When SnPb3STeSe2 (Pmm2) (+1% uniaxial strain along [100]) is calculated with TASK, the computed band gap is 0.98 eV.